Computed values

Calculations on an N vacancy (charge -3; 6.2 Å into the amorphous Si3N4 from the interface; nearest its centre are Si at 1.4 Å, Si at 1.7 Å and Si at 1.8 Å) in a stack of SiO2 on the Si3N4 substrate with PBEsol on HSE06 geometries (remark: atoms' shifts narrowly missed their lab check; one small model of the interface; not converged with the cell's size) yield an initial-state N 1s binding-energy shift caused by the defect (one atom 2.9 Å from the defect's centre) of -2.05 eV, an initial-state N 1s binding-energy shift caused by the defect (one atom 3.1 Å from the defect's centre, the 3rd highest in value of 3 sorts there) of -1.42 eV, an initial-state N 1s binding-energy shift caused by the defect (one atom 3.1 Å from the defect's centre, the 2nd highest in value of 3 sorts there) of -1.23 eV, an initial-state N 1s binding-energy shift caused by the defect (one atom 3.1 Å from the defect's centre, the highest in value of 3 sorts there) of -0.84 eV, an initial-state N 1s binding-energy shift caused by the defect (one atom 3.2 Å from the defect's centre) of -1.30 eV and an initial-state Si 2p binding-energy shift caused by the defect (one atom 3.2 Å from the defect's centre) of -1.05 eV.

Calculations on an N vacancy (charge -1; 3.3 Å into the GaN from the interface at the N face (000-1) of GaN; nearest its centre are Ga at 1.7 Å, Ga at 1.8 Å and Ga at 1.9 Å) in a stack of Si3N4 on polar-face GaN with PBEsol on HSE06 geometries (remark: atoms' shifts narrowly missed their lab check; one small model of the interface) yield an initial-state N 1s binding-energy shift caused by the defect (mean over 2 atoms 3.1 Å from the defect's centre, the higher in value of 2 sorts there) of -0.23 eV, an initial-state N 1s binding-energy shift caused by the defect (mean over 2 atoms 3.2 Å from the defect's centre, the lower in value of 2 sorts there) of -0.45 eV, an initial-state N 1s binding-energy shift caused by the defect (mean over 2 atoms 3.2 Å from the defect's centre, the higher in value of 2 sorts there) of -0.34 eV, an initial-state N 1s binding-energy shift caused by the defect (one atom 3.3 Å from the defect's centre, the lower in value of 2 sorts there) of -0.47 eV, an initial-state N 1s binding-energy shift caused by the defect (one atom 3.3 Å from the defect's centre, the higher in value of 2 sorts there) of -0.41 eV and an initial-state Ga 2p binding-energy shift caused by the defect (one atom 3.3 Å from the defect's centre) of -0.38 eV.

Calculations on an N dangling bond (backed by three Ga) (charge -1; 1.0 Å into the GaN from the interface at the N face (000-1) of GaN; nearest its centre are N at 0.0 Å, Ga at 1.8 Å and Ga at 1.8 Å) in a stack of SiO2 on polar-face GaN with PBEsol on HSE06 geometries (remark: atoms' shifts narrowly missed their lab check; one small model of the interface) yield an initial-state N 1s binding-energy shift caused by the defect (one atom 0.0 Å from the defect's centre) of -1.98 eV, an initial-state Ga 2p binding-energy shift caused by the defect (mean over 3 atoms 1.8 Å from the defect's centre) of -0.93 eV, an initial-state Ga 2p binding-energy shift caused by the defect (one atom 2.9 Å from the defect's centre) of -0.54 eV, an initial-state N 1s binding-energy shift caused by the defect (mean over 2 atoms 3.0 Å from the defect's centre) of -0.65 eV, an initial-state N 1s binding-energy shift caused by the defect (one atom 3.1 Å from the defect's centre, the lower in value of 2 sorts there) of -0.64 eV and an initial-state N 1s binding-energy shift caused by the defect (mean over 2 atoms 3.1 Å from the defect's centre, the higher in value of 2 sorts there) of -0.53 eV.

With PBEsol on HSE06 geometries, we obtain for an N vacancy (charge +3; 6.1 Å into the Al0.25Ga0.75N from the interface at the Ga face (0001) of GaN; nearest its centre are Al at 2.4 Å, Ga at 2.4 Å and Ga at 2.4 Å) in a stack of pseudomorphic Al0.25Ga0.75N layer on a GaN(0001) substrate (remark: atoms' shifts narrowly missed their lab check; one small model of the interface; the alloy is an ordered stand-in) an initial-state N 1s binding-energy shift caused by the defect (mean over 3 atoms 3.2 Å from the defect's centre, the 3rd highest in value of 3 sorts there) of 1.18 eV, an initial-state N 1s binding-energy shift caused by the defect (mean over 2 atoms 3.2 Å from the defect's centre, the 2nd highest in value of 3 sorts there) of 1.31 eV, an initial-state N 1s binding-energy shift caused by the defect (mean over 2 atoms 3.2 Å from the defect's centre, the highest in value of 3 sorts there) of 1.40 eV and an initial-state N 1s binding-energy shift caused by the defect (mean over 2 atoms 3.3 Å from the defect's centre) of 1.31 eV.

Calculations on interstitial H (charge +1; 0.1 Å into the amorphous SiO2 from the interface at the C face (000-1) of 4H-SiC; nearest its centre are H at 0.0 Å, N at 1.0 Å and O at 2.3 Å) in a stack of nitrided SiO2 layer on the basal faces of 4H-SiC with PBEsol on HSE06 geometries (remark: atoms' shifts narrowly missed their lab check; one small model of the interface) yield an initial-state N 1s binding-energy shift caused by the defect (one atom 1.0 Å from the defect's centre) of 2.29 eV, an initial-state O 1s binding-energy shift caused by the defect (one atom 2.3 Å from the defect's centre) of 0.73 eV, an initial-state Si 2p binding-energy shift caused by the defect (mean over 2 atoms 2.4 Å from the defect's centre) of 0.78 eV, an initial-state Si 2p binding-energy shift caused by the defect (one atom 2.5 Å from the defect's centre) of 0.82 eV, an initial-state O 1s binding-energy shift caused by the defect (one atom 2.6 Å from the defect's centre) of 0.62 eV and an initial-state Si 2p binding-energy shift caused by the defect (one atom 2.9 Å from the defect's centre) of 0.47 eV.

Calculations on an N dangling bond (backed by two Si and one Al) with Se in place of the N (charge +1; spin moment 1 μB; 1.4 Å into the amorphous Si3N4 from the interface at the metal face (0001) of Al0.25Ga0.75N; nearest its centre are Se at 0.0 Å, Si at 2.3 Å and Si at 2.3 Å) in a stack of Si3N4 on polar-face Al0.25Ga0.75N with PBEsol on HSE06 geometries (remark: atoms' shifts narrowly missed their lab check; one small model of the interface; its carriers may lie in a trap of the stack's own) yield an initial-state N 1s binding-energy shift caused by the defect (one atom 3.4 Å from the defect's centre, the 2nd highest in value of 3 sorts there) of 0.34 eV, an initial-state N 1s binding-energy shift caused by the defect (one atom 3.4 Å from the defect's centre, the highest in value of 3 sorts there) of 0.49 eV and an initial-state N 1s binding-energy shift caused by the defect (one atom 3.5 Å from the defect's centre) of 0.26 eV.